First-principles data

| Crystal | Case | Method | Remark | Mean electron effective mass [electron masses] |
|---|---|---|---|---|
| SnGeSb4Te8 | sheet, +2% biaxial strain in its plane | DFT-PBEsol | doubtful: the gap is so narrow that the bands may be inverted | 0.10 |